Within LDA on PBEsol geometries, randomly distributed substitutional Cr on Ti sites in TiSi2 in Fddd (2.9 defects per 100 lattice sites, i.e. 9% of the Ti sublattice) is found to have a density of states at the Fermi level of 0.32 states/(eV atom).